Relaxed structures from a DFT study of Ge at the coincidence interface of Cu(111) with Si-terminated 3C-SiC(111)

They can include metastable forms and reference structures, such as a clean host or a free molecule. Learned potentials proposed many of the starting structures, and made any amorphous part.

A periodic cell (C36Cu90GeSi36), relaxed in r2SCAN with the first 31 atoms held:
163
Lattice="8.8487 2.1895 0 -6.3205 6.5684 0 0 0 24.6907" pbc="T T T"
Si -6.311 6.565 21.035
Si -2.102 2.193 21.056
Si 0.854 2.906 21.062
Si 3.801 3.646 21.059
Si -4.214 4.379 21.062
Si -1.255 5.106 21.078
Si 1.691 5.828 21.056
Si -3.354 7.295 21.056
Si -0.404 8.031 21.062
C 4.23 1.941 21.624
C 2.111 4.128 21.624
C 5.064 4.869 21.624
C 1.278 1.195 21.674
C 7.186 2.686 21.674
C -0.829 3.401 21.689
C -2.945 5.589 21.689
C 0.008 6.327 21.689
C 2.941 7.057 21.674
Cu 1.317 2.078 23.549
Cu -1.25 2.238 23.498
Cu 6.401 2.279 23.549
Cu -0.014 4.308 23.487
Cu -2.566 4.429 23.487
Cu -3.741 6.535 23.498
Cu 1.226 6.544 23.498
Cu -6.311 6.565 23.499
Cu -1.185 6.579 23.487
Cu 3.686 6.581 23.549
Cu 3.895 2.175 23.578
Cu 2.481 4.3 23.578
Cu 5.029 4.463 23.578
Cu -0.013 1.453 0.897
Cu 2.551 1.46 0.907
Cu 5.093 1.458 0.904
Cu 1.251 3.62 0.898
Cu 3.797 3.649 0.918
Cu -1.285 3.652 0.873
Cu 6.313 3.665 0.906
Cu 0.012 5.815 0.875
Cu 2.523 5.821 0.906
Cu -5.049 5.856 0.897
Cu -2.51 5.857 0.876
Cu 5.043 5.868 0.901
Cu 1.28 8.015 0.899
Cu -1.262 5.111 2.946
Cu 1.266 0.733 2.958
Cu -2.535 2.931 2.955
Cu -0.009 2.917 2.95
Cu 2.53 2.917 2.967
Cu 5.064 2.921 2.971
Cu 7.583 2.919 2.957
Cu -3.79 5.123 2.955
Cu 1.264 5.1 2.956
Cu 3.792 5.115 2.973
Cu -2.517 7.301 2.96
Cu 0.011 7.29 2.96
Cu 2.532 7.298 2.958
Cu -1.276 2.197 5.006
Cu 1.264 2.189 5.01
Cu 3.802 2.196 5.024
Cu 6.325 2.19 5.022
Cu 8.847 2.189 5.007
Cu -2.532 4.391 5.019
Cu -0.003 4.379 5.015
Cu 2.529 4.373 5.022
Cu 5.052 4.389 5.023
Cu -3.785 6.576 5.018
Cu -1.26 6.573 5.028
Cu 1.267 6.558 5.017
Cu 3.791 6.574 5.022
Cu -0.016 1.453 7.037
Cu 2.549 1.463 7.071
Cu 5.066 1.473 7.097
Cu 1.268 3.642 7.072
Cu -1.286 3.661 7.07
Cu 3.788 3.655 7.103
Cu 6.295 3.657 7.07
Cu -2.523 5.849 7.099
Cu 0 5.844 7.086
Cu 2.524 5.825 7.08
Cu -5.058 5.852 7.061
Cu 5.041 5.855 7.089
Cu 1.267 8.022 7.059
Cu 1.266 0.741 9.105
Ge -0.036 2.911 9.145
Cu 7.547 2.896 9.102
Cu -3.801 5.146 9.142
Cu 0.016 7.287 9.144
Cu 2.534 7.293 9.104
Cu -2.59 2.945 9.161
Cu 2.553 2.919 9.184
Cu 5.049 2.935 9.181
Cu -1.28 5.13 9.19
Cu 1.269 5.093 9.167
Cu 3.776 5.113 9.176
Cu -2.503 7.322 9.161
Cu 8.842 2.189 11.127
Cu 6.31 2.136 11.213
Cu -1.352 2.158 11.197
Cu 1.212 2.243 11.23
Cu 1.32 6.541 11.19
Cu 3.846 6.609 11.209
Cu -3.796 6.658 11.183
Cu -2.549 4.431 11.292
Cu -0.037 4.395 11.315
Cu 5.043 4.377 11.349
Cu -1.244 6.578 11.274
Cu 3.775 2.204 11.356
Cu 2.539 4.406 11.37
Si -1.245 5.101 13.442
Si 2.949 0.733 13.451
Si -2.09 2.172 13.456
Si 0.844 2.937 13.458
Si 3.805 3.648 13.475
Si -4.178 4.375 13.451
Si 1.71 5.842 13.452
Si -6.309 6.567 13.451
Si -0.42 8.005 13.454
C 1.268 1.223 14.11
C 4.221 1.94 14.114
C 7.17 2.658 14.109
C -0.84 3.402 14.125
C 2.12 4.14 14.119
C 5.076 4.861 14.115
C -2.929 5.6 14.11
C 0.018 6.313 14.116
C 2.977 7.054 14.104
Si 1.272 1.217 16.002
Si 4.222 1.943 16.015
Si 7.172 2.666 16.003
Si -0.834 3.402 16.013
Si 2.121 4.136 16.017
Si 5.071 4.861 16.015
Si -2.935 5.595 16.007
Si 0.015 6.319 16.01
Si 2.968 7.052 16.001
C -0.414 1.697 16.631
C 2.537 2.43 16.636
C 5.49 3.157 16.635
C -2.518 3.893 16.64
C 0.432 4.617 16.641
C 3.385 5.351 16.636
C -4.622 6.083 16.627
C -1.671 6.809 16.638
C 1.28 7.535 16.629
Si -0.412 1.699 18.522
Si 2.539 2.428 18.532
Si 5.489 3.16 18.532
Si -2.52 3.893 18.538
Si 0.431 4.616 18.538
Si 3.381 5.349 18.532
Si -4.623 6.079 18.521
Si -1.671 6.809 18.537
Si 1.276 7.537 18.522
C 3.803 3.646 19.146
C -6.31 6.565 19.143
C -2.092 2.189 19.152
C 0.85 2.908 19.155
C -4.208 4.382 19.155
C -1.254 5.106 19.17
C 1.692 5.838 19.153
C -3.361 7.29 19.152
C -0.403 8.026 19.154

A periodic cell (C36Cu90GeSi36), relaxed in r2SCAN with the first 31 atoms held:
163
Lattice="8.8487 2.1895 0 -6.3205 6.5684 0 0 0 24.6907" pbc="T T T"
Si -6.311 6.565 21.035
Si -2.102 2.193 21.056
Si 0.854 2.906 21.062
Si 3.801 3.646 21.059
Si -4.214 4.379 21.062
Si -1.255 5.106 21.078
Si 1.691 5.828 21.056
Si -3.354 7.295 21.056
Si -0.404 8.031 21.062
C 4.23 1.941 21.624
C 2.111 4.128 21.624
C 5.064 4.869 21.624
C 1.278 1.195 21.674
C 7.186 2.686 21.674
C -0.829 3.401 21.689
C -2.945 5.589 21.689
C 0.008 6.327 21.689
C 2.941 7.057 21.674
Cu 1.317 2.078 23.549
Cu -1.25 2.238 23.498
Cu 6.401 2.279 23.549
Cu -0.014 4.308 23.487
Cu -2.566 4.429 23.487
Cu -3.741 6.535 23.498
Cu 1.226 6.544 23.498
Cu -6.311 6.565 23.499
Cu -1.185 6.579 23.487
Cu 3.686 6.581 23.549
Cu 3.895 2.175 23.578
Cu 2.481 4.3 23.578
Cu 5.029 4.463 23.578
Cu -0.037 1.482 0.895
Cu 2.529 1.49 0.908
Cu 5.071 1.486 0.904
Cu 1.229 3.65 0.897
Cu -1.307 3.68 0.87
Cu 3.775 3.677 0.919
Cu 6.291 3.691 0.905
Cu -0.01 5.845 0.873
Cu -5.072 5.886 0.894
Cu -2.533 5.885 0.872
Cu 2.501 5.851 0.904
Cu 5.021 5.896 0.896
Cu 1.258 8.043 0.9
Cu -2.58 2.984 2.95
Cu -0.055 2.973 2.947
Cu -3.837 5.179 2.949
Cu -1.308 5.166 2.939
Cu 1.218 0.791 2.956
Cu 2.486 2.973 2.969
Cu 5.02 2.975 2.972
Cu 7.539 2.973 2.959
Cu 1.22 5.157 2.951
Cu 3.749 5.171 2.97
Cu -0.032 7.346 2.958
Cu -2.562 7.356 2.955
Cu 2.489 7.355 2.96
Cu -0.071 0.083 5.013
Cu -1.344 2.277 5.002
Cu 1.19 2.273 5.008
Cu 3.731 2.275 5.021
Cu 6.257 2.268 5.023
Cu -2.605 4.472 5.003
Cu -0.072 4.46 5.003
Cu 2.46 4.457 5.019
Cu 4.987 4.467 5.021
Cu 1.203 6.64 5.013
Cu -3.859 6.66 5.008
Cu -1.329 6.653 5.015
Cu 3.722 6.655 5.022
Cu -0.103 1.572 7.048
Cu 2.442 1.582 7.063
Cu 4.977 1.577 7.089
Cu -1.376 3.769 7.051
Cu 1.168 3.752 7.07
Cu 3.708 3.764 7.094
Cu 6.226 3.765 7.073
Cu -0.092 5.941 7.069
Cu 2.438 5.934 7.086
Cu -5.147 5.961 7.066
Cu -2.624 5.964 7.071
Cu 4.953 5.962 7.084
Cu 1.18 8.12 7.063
Cu 1.15 0.898 9.099
Cu -0.16 3.041 9.085
Cu 7.47 3.028 9.096
Cu -2.684 3.062 9.129
Cu 2.421 3.063 9.147
Cu 1.155 5.229 9.137
Cu -3.913 5.28 9.14
Cu -1.412 5.268 9.122
Cu -0.091 7.426 9.138
Cu 2.436 7.42 9.118
Cu -2.628 7.469 9.132
Cu 4.955 3.065 9.173
Cu 3.678 5.243 9.184
Cu -0.09 0.15 11.125
Ge -0.22 4.544 11.149
Cu -1.475 2.272 11.151
Cu 6.2 2.294 11.217
Cu 1.052 2.425 11.184
Cu -2.714 4.542 11.247
Cu 1.181 6.713 11.225
Cu -3.904 6.817 11.175
Cu -1.415 6.801 11.236
Cu 3.612 2.404 11.283
Cu 2.405 4.591 11.339
Cu 3.703 6.759 11.257
Cu 4.918 4.513 11.364
Si -4.152 4.342 13.447
Si 6.775 4.327 13.44
Si -6.273 6.537 13.442
Si -3.328 7.274 13.434
Si -0.394 7.985 13.434
Si 0.879 2.877 13.494
Si 3.82 3.618 13.46
Si -1.204 5.063 13.518
Si 1.749 5.836 13.467
C 1.308 1.179 14.121
C 4.249 1.916 14.113
C 7.201 2.63 14.102
C -0.811 3.358 14.128
C 2.135 4.115 14.112
C 5.095 4.83 14.11
C -2.898 5.568 14.107
C 0.049 6.293 14.117
C 3.013 7.034 14.118
Si 1.296 1.192 16.01
Si 4.242 1.926 16.01
Si 7.192 2.647 15.998
Si -0.817 3.374 16.019
Si 2.134 4.117 16.017
Si 5.086 4.839 16.011
Si -2.913 5.573 16.012
Si 0.036 6.303 16.016
Si 2.991 7.034 16.008
C -0.394 1.673 16.632
C 2.555 2.413 16.635
C 5.509 3.138 16.633
C -2.502 3.87 16.639
C 0.446 4.598 16.641
C 3.401 5.332 16.635
C -4.599 6.061 16.634
C -1.652 6.791 16.637
C 1.3 7.518 16.63
Si -0.401 1.686 18.524
Si 2.55 2.418 18.532
Si 5.5 3.149 18.53
Si -2.51 3.88 18.538
Si 0.44 4.604 18.539
Si 3.39 5.337 18.533
Si -4.61 6.067 18.526
Si -1.661 6.799 18.537
Si 1.287 7.526 18.523
C 3.813 3.636 19.145
C -6.299 6.554 19.144
C -2.082 2.178 19.152
C 0.859 2.898 19.154
C -4.199 4.371 19.155
C -1.246 5.096 19.169
C 1.7 5.828 19.152
C -3.351 7.281 19.152
C -0.393 8.016 19.154

A slab (C36Cu91GeSi36, net moment 5.8 μB), relaxed in r2SCAN with the first 31 atoms held:
164
Lattice="8.8487 2.1895 0 -6.3205 6.5684 0 0 0 35.41" pbc="T T F"
Si -2.102 2.193 14.074
Si 0.854 2.906 14.081
Si 3.801 3.646 14.077
Si -4.214 4.379 14.081
Si -1.255 5.105 14.096
Si 1.691 5.828 14.074
Si -6.311 6.565 14.053
Si -3.354 7.295 14.074
Si -0.404 8.031 14.081
C 4.23 1.941 14.643
C 2.111 4.127 14.643
C 5.064 4.869 14.643
C 1.278 1.195 14.693
C 7.186 2.686 14.693
C -0.829 3.401 14.708
C -2.944 5.589 14.708
C 0.008 6.327 14.708
C 2.941 7.057 14.693
Cu -1.25 2.238 16.516
Cu -0.014 4.308 16.505
Cu -2.566 4.429 16.505
Cu -3.741 6.535 16.516
Cu 1.226 6.544 16.516
Cu -6.311 6.565 16.517
Cu -1.185 6.579 16.505
Cu 1.317 2.078 16.568
Cu 3.895 2.175 16.596
Cu 6.401 2.278 16.568
Cu 2.481 4.3 16.596
Cu 5.029 4.463 16.596
Cu 3.686 6.581 16.568
Ge 5.065 4.862 4.818
Si 0.853 2.91 6.469
Si 6.733 4.381 6.547
Si -1.248 5.112 6.469
Si 1.685 5.837 6.47
Si 4.649 6.548 6.548
Si -6.306 6.57 6.465
Si -3.368 7.297 6.468
Si -0.41 8.014 6.47
Si 3.815 3.659 6.551
C 1.273 1.213 7.102
C 4.226 1.943 7.089
C 7.17 2.672 7.083
C -0.836 3.405 7.087
C 2.116 4.135 7.089
C -2.938 5.59 7.087
C 0.009 6.321 7.109
C 2.958 7.049 7.083
C 5.066 4.863 7.235
Si 1.273 1.213 9.008
Si 4.223 1.942 9.015
Si 7.173 2.672 9.009
Si -0.833 3.403 9.013
Si 2.114 4.131 9.015
Si -2.94 5.594 9.013
Si 0.009 6.321 9.011
Si 2.958 7.053 9.009
Si 5.065 4.863 9.108
C -0.413 1.699 9.624
C 2.537 2.428 9.629
C 5.491 3.15 9.647
C 0.429 4.617 9.63
C 3.369 5.353 9.647
C -4.626 6.078 9.624
C -1.675 6.808 9.63
C 1.274 7.539 9.621
C -2.512 3.898 9.651
Si -0.412 1.7 11.535
Si 2.538 2.428 11.543
Si 0.429 4.615 11.548
Si -4.625 6.078 11.535
Si -1.674 6.809 11.548
Si 1.273 7.539 11.534
Si 5.489 3.155 11.557
Si -2.516 3.896 11.562
Si 3.372 5.35 11.557
C -6.311 6.565 12.146
C -2.092 2.188 12.157
C 0.85 2.909 12.157
C 3.801 3.645 12.15
C -4.209 4.381 12.16
C -1.252 5.108 12.175
C 1.686 5.84 12.158
C -3.363 7.289 12.154
C -0.405 8.022 12.16
Cu -0.008 1.45 18.612
Cu 2.556 1.457 18.619
Cu 5.099 1.454 18.613
Cu -1.279 3.649 18.587
Cu 1.256 3.616 18.612
Cu 3.802 3.644 18.627
Cu 6.32 3.66 18.62
Cu 0.018 5.812 18.586
Cu 2.53 5.816 18.62
Cu -5.043 5.852 18.612
Cu -2.504 5.854 18.586
Cu 5.051 5.863 18.613
Cu 1.288 8.01 18.612
Cu 1.27 0.724 20.68
Cu -2.525 2.917 20.675
Cu -0.004 2.907 20.672
Cu 2.533 2.909 20.686
Cu 5.067 2.908 20.687
Cu 7.591 2.908 20.681
Cu -3.783 5.112 20.673
Cu -1.257 5.101 20.66
Cu 1.269 5.093 20.674
Cu 3.801 5.103 20.688
Cu -2.513 7.291 20.674
Cu 0.017 7.282 20.673
Cu 2.539 7.289 20.681
Cu -1.264 2.176 22.739
Cu 1.263 2.177 22.741
Cu 3.796 2.176 22.74
Cu 6.327 2.173 22.741
Cu -2.525 4.369 22.735
Cu -0.001 4.365 22.735
Cu 2.53 4.367 22.74
Cu 5.061 4.367 22.74
Cu -3.786 6.558 22.739
Cu -1.258 6.554 22.735
Cu 1.269 6.552 22.739
Cu 3.798 6.559 22.741
Cu 2.532 8.744 22.744
Cu -0.002 1.448 24.804
Cu 2.527 1.449 24.803
Cu 5.056 1.447 24.805
Cu -1.266 3.637 24.803
Cu 1.263 3.637 24.803
Cu 3.792 3.637 24.803
Cu 6.319 3.636 24.804
Cu -5.055 5.828 24.805
Cu -2.527 5.827 24.803
Cu 0 5.825 24.804
Cu 2.529 5.827 24.805
Cu 5.056 5.827 24.803
Cu 1.264 8.014 24.806
Cu 1.259 0.713 26.86
Cu -2.532 2.9 26.861
Cu -0.005 2.901 26.86
Cu 2.525 2.9 26.861
Cu 5.052 2.9 26.862
Cu 7.579 2.899 26.861
Cu -3.795 5.09 26.86
Cu -1.268 5.089 26.861
Cu 1.261 5.09 26.862
Cu 3.789 5.09 26.862
Cu -2.532 7.279 26.861
Cu -0.004 7.278 26.862
Cu 2.526 7.28 26.861
Cu -1.268 2.168 28.902
Cu 1.26 2.17 28.902
Cu 3.788 2.169 28.903
Cu 6.316 2.168 28.903
Cu -2.532 4.358 28.903
Cu -0.003 4.359 28.903
Cu 2.525 4.359 28.904
Cu 5.053 4.358 28.904
Cu -3.797 6.548 28.901
Cu -1.268 6.548 28.904
Cu 1.261 6.548 28.903
Cu 3.789 6.548 28.903
Cu 2.523 8.738 28.902

A slab (C36Cu91GeSi36, net moment 2.4 μB), relaxed in r2SCAN with the first 31 atoms held:
164
Lattice="8.8487 2.1895 0 -6.3205 6.5684 0 0 0 35.41" pbc="T T F"
Si -2.102 2.193 14.074
Si 0.854 2.906 14.081
Si 3.801 3.646 14.077
Si -4.214 4.379 14.081
Si -1.255 5.105 14.096
Si 1.691 5.828 14.074
Si -6.311 6.565 14.053
Si -3.354 7.295 14.074
Si -0.404 8.031 14.081
C 4.23 1.941 14.643
C 2.111 4.127 14.643
C 5.064 4.869 14.643
C 1.278 1.195 14.693
C 7.186 2.686 14.693
C -0.829 3.401 14.708
C -2.944 5.589 14.708
C 0.008 6.327 14.708
C 2.941 7.057 14.693
Cu -1.25 2.238 16.516
Cu -0.014 4.308 16.505
Cu -2.566 4.429 16.505
Cu -3.741 6.535 16.516
Cu 1.226 6.544 16.516
Cu -6.311 6.565 16.517
Cu -1.185 6.579 16.505
Cu 1.317 2.078 16.568
Cu 3.895 2.175 16.596
Cu 6.401 2.278 16.568
Cu 2.481 4.3 16.596
Cu 5.029 4.463 16.596
Cu 3.686 6.581 16.568
Ge -0.403 1.713 4.551
Si 0.005 0.084 6.423
Si -2.015 2.182 6.424
Si 0.781 2.852 6.44
Si 3.798 3.652 6.443
Si -4.2 4.382 6.445
Si 1.706 5.833 6.44
Si -1.266 5.07 6.543
Si -3.396 7.288 6.545
Si 5.916 1.464 6.849
C 2.09 4.109 7.03
C 5.094 4.854 7.027
C 2.951 7.086 7.028
C 4.213 1.946 7.093
C -2.946 5.589 7.114
C 0.013 6.31 7.082
C 1.282 1.212 7.188
C 7.172 2.675 7.16
C -0.838 3.413 7.193
Si 1.278 1.208 9.044
Si -0.841 3.408 9.048
Si 2.109 4.126 8.968
Si 5.074 4.864 8.97
Si -2.948 5.586 9.024
Si 0.015 6.312 9.049
Si 2.959 7.063 8.966
Si 4.217 1.949 9.054
Si 7.174 2.675 9.063
C 2.534 2.438 9.641
C 5.484 3.17 9.644
C -2.529 3.887 9.648
C 0.439 4.615 9.645
C 3.378 5.351 9.579
C -4.631 6.07 9.64
C -1.677 6.805 9.643
C 1.282 7.533 9.638
C -0.41 1.701 9.658
Si 2.539 2.434 11.549
Si 3.378 5.349 11.518
Si -4.628 6.072 11.539
Si 1.278 7.535 11.543
Si -0.413 1.7 11.552
Si 5.484 3.168 11.552
Si -2.528 3.889 11.552
Si 0.435 4.617 11.554
Si -1.674 6.807 11.558
C -2.093 2.189 12.166
C 0.851 2.911 12.165
C 3.799 3.652 12.151
C -1.255 5.103 12.175
C 1.695 5.837 12.158
C -6.311 6.564 12.157
C 4.635 6.566 12.161
C -3.365 7.29 12.157
C -0.405 8.028 12.16
Cu -0.008 1.45 18.612
Cu 2.555 1.457 18.62
Cu 5.098 1.454 18.613
Cu -1.278 3.649 18.587
Cu 1.256 3.617 18.613
Cu 3.802 3.644 18.628
Cu 6.32 3.659 18.621
Cu 0.018 5.812 18.586
Cu 2.53 5.816 18.62
Cu -5.043 5.852 18.612
Cu -2.504 5.853 18.586
Cu 5.051 5.863 18.613
Cu 1.287 8.011 18.612
Cu 1.27 0.724 20.68
Cu -2.525 2.917 20.675
Cu -0.004 2.907 20.672
Cu 2.532 2.909 20.686
Cu 5.068 2.908 20.688
Cu 7.591 2.908 20.681
Cu -3.783 5.112 20.673
Cu -1.257 5.101 20.66
Cu 1.268 5.093 20.674
Cu 3.801 5.103 20.688
Cu -2.513 7.291 20.674
Cu 0.017 7.282 20.673
Cu 2.539 7.289 20.681
Cu -1.264 2.177 22.739
Cu 1.263 2.177 22.741
Cu 3.796 2.176 22.74
Cu 6.327 2.173 22.741
Cu -2.525 4.369 22.735
Cu -0.001 4.365 22.735
Cu 2.53 4.367 22.74
Cu 5.061 4.367 22.74
Cu -3.786 6.558 22.739
Cu -1.258 6.554 22.735
Cu 1.269 6.552 22.739
Cu 3.798 6.559 22.741
Cu 2.532 8.744 22.744
Cu -0.002 1.448 24.804
Cu 2.527 1.448 24.803
Cu 5.056 1.447 24.805
Cu -1.266 3.637 24.802
Cu 1.263 3.637 24.804
Cu 3.792 3.637 24.803
Cu 6.32 3.636 24.804
Cu -5.055 5.828 24.805
Cu -2.527 5.827 24.803
Cu 0.001 5.825 24.804
Cu 2.529 5.827 24.805
Cu 5.056 5.827 24.804
Cu 1.264 8.014 24.806
Cu 1.259 0.713 26.86
Cu -2.532 2.9 26.861
Cu -0.005 2.901 26.86
Cu 2.525 2.9 26.861
Cu 5.052 2.9 26.861
Cu 7.579 2.899 26.861
Cu -3.795 5.09 26.86
Cu -1.268 5.089 26.861
Cu 1.261 5.089 26.862
Cu 3.789 5.09 26.862
Cu -2.532 7.279 26.861
Cu -0.004 7.278 26.862
Cu 2.527 7.28 26.861
Cu -1.268 2.168 28.902
Cu 1.26 2.17 28.902
Cu 3.788 2.169 28.903
Cu 6.316 2.168 28.903
Cu -2.532 4.358 28.903
Cu -0.003 4.359 28.903
Cu 2.525 4.359 28.904
Cu 5.053 4.358 28.904
Cu -3.797 6.548 28.901
Cu -1.268 6.548 28.904
Cu 1.261 6.548 28.903
Cu 3.789 6.548 28.903
Cu 2.523 8.737 28.902

A slab (C36Cu90GeSi36, net moment 6.5 μB), relaxed in r2SCAN with the first 31 atoms held:
163
Lattice="8.8487 2.1895 0 -6.3205 6.5684 0 0 0 35.41" pbc="T T F"
Si -2.102 2.193 14.074
Si 0.854 2.906 14.081
Si 3.801 3.646 14.077
Si -4.214 4.379 14.081
Si -1.255 5.105 14.096
Si 1.691 5.828 14.074
Si -6.311 6.565 14.053
Si -3.354 7.295 14.074
Si -0.404 8.031 14.081
C 4.23 1.941 14.643
C 2.111 4.127 14.643
C 5.064 4.869 14.643
C 1.278 1.195 14.693
C 7.186 2.686 14.693
C -0.829 3.401 14.708
C -2.944 5.589 14.708
C 0.008 6.327 14.708
C 2.941 7.057 14.693
Cu -1.25 2.238 16.516
Cu -0.014 4.308 16.505
Cu -2.566 4.429 16.505
Cu -3.741 6.535 16.516
Cu 1.226 6.544 16.516
Cu -6.311 6.565 16.517
Cu -1.185 6.579 16.505
Cu 1.317 2.078 16.568
Cu 3.895 2.175 16.596
Cu 6.401 2.278 16.568
Cu 2.481 4.3 16.596
Cu 5.029 4.463 16.596
Cu 3.686 6.581 16.568
Si -2.099 2.188 6.505
Si 0.852 2.918 6.506
Si 3.802 3.646 6.504
Si -4.202 4.375 6.506
Si -1.255 5.105 6.501
Si 1.694 5.833 6.505
Si -6.311 6.565 6.502
Si -3.359 7.295 6.505
Si -0.413 8.023 6.505
C 1.274 1.213 7.109
C 4.223 1.943 7.118
C 7.172 2.672 7.11
C -0.834 3.403 7.114
C 2.116 4.132 7.118
C 5.065 4.862 7.118
C -2.939 5.592 7.114
C 0.009 6.321 7.114
C 2.959 7.051 7.11
Si 1.274 1.213 9.018
Si 4.224 1.943 9.024
Si 7.172 2.673 9.018
Si -0.834 3.403 9.023
Si 2.116 4.131 9.024
Si 5.065 4.863 9.024
Si -2.939 5.592 9.023
Si 0.009 6.32 9.023
Si 2.959 7.051 9.018
C -0.412 1.699 9.637
C 2.537 2.427 9.643
C 5.489 3.159 9.643
C -2.519 3.891 9.647
C 0.429 4.618 9.647
C 3.379 5.35 9.643
C -4.626 6.079 9.636
C -1.674 6.807 9.647
C 1.274 7.538 9.637
Si -0.412 1.7 11.539
Si 2.538 2.427 11.547
Si 5.488 3.161 11.547
Si 3.378 5.349 11.547
Si -4.625 6.078 11.539
Si 1.272 7.538 11.539
Si -2.521 3.892 11.553
Si 0.429 4.616 11.553
Si -1.673 6.808 11.553
C -2.092 2.188 12.164
C 0.85 2.909 12.166
C 3.801 3.646 12.157
C -4.209 4.381 12.166
C -1.255 5.105 12.182
C 1.69 5.839 12.164
C -6.311 6.565 12.155
C -3.363 7.289 12.164
C -0.405 8.026 12.167
Cu -0.01 1.45 18.613
Cu 2.555 1.458 18.621
Cu 5.097 1.455 18.612
Cu -1.279 3.649 18.588
Cu 1.256 3.617 18.613
Cu 3.801 3.644 18.627
Cu 6.317 3.661 18.621
Cu 0.017 5.812 18.587
Cu 2.53 5.816 18.621
Cu -5.043 5.853 18.612
Cu -2.506 5.853 18.587
Cu 5.05 5.862 18.613
Cu 1.285 8.011 18.612
Cu 1.271 0.725 20.678
Cu -2.526 2.919 20.676
Cu -0.003 2.909 20.672
Cu 2.534 2.911 20.688
Cu 5.065 2.909 20.689
Cu 7.589 2.909 20.679
Cu -3.783 5.111 20.673
Cu -1.257 5.102 20.663
Cu 1.267 5.091 20.674
Cu 3.8 5.101 20.689
Cu -2.512 7.292 20.674
Cu 0.014 7.282 20.672
Cu 2.538 7.288 20.678
Cu -1.266 2.178 22.735
Cu 1.265 2.177 22.739
Cu 3.796 2.177 22.747
Cu 6.324 2.175 22.738
Cu -2.527 4.37 22.739
Cu -0.001 4.363 22.739
Cu 2.53 4.366 22.745
Cu 5.06 4.368 22.745
Cu -3.785 6.558 22.736
Cu -1.257 6.555 22.74
Cu 1.268 6.55 22.735
Cu 3.798 6.556 22.738
Cu 2.531 8.744 22.735
Cu -0.002 1.447 24.792
Cu 2.526 1.444 24.808
Cu 5.057 1.446 24.811
Cu -1.267 3.634 24.807
Cu 1.263 3.634 24.81
Cu 3.791 3.636 24.816
Cu 6.322 3.634 24.809
Cu -5.053 5.824 24.793
Cu -2.527 5.827 24.807
Cu 0.002 5.821 24.808
Cu 2.527 5.827 24.809
Cu 5.054 5.825 24.81
Cu 1.261 8.011 24.794
Cu 1.248 0.707 26.855
Cu -2.53 2.894 26.871
Cu -0.006 2.904 26.86
Cu 2.521 2.893 26.869
Cu 5.06 2.9 26.869
Cu 7.59 2.893 26.855
Cu -3.792 5.09 26.861
Cu -1.267 5.09 26.864
Cu 1.265 5.095 26.87
Cu 3.785 5.097 26.869
Cu -2.54 7.279 26.87
Cu -0.006 7.276 26.861
Cu 2.527 7.294 26.856
Cu -1.266 2.168 28.921
Cu 1.26 2.17 28.921
Cu 3.795 2.169 28.904
Cu 6.312 2.168 28.921
Cu -2.527 4.349 28.903
Cu 2.521 4.349 28.903
Cu -0.001 4.367 28.902
Cu 5.046 4.364 28.905
Cu -3.8 6.544 28.921
Cu -1.28 6.545 28.902
Cu 1.256 6.549 28.919
Cu 3.788 6.545 28.922
Ge 2.521 8.736 29.118
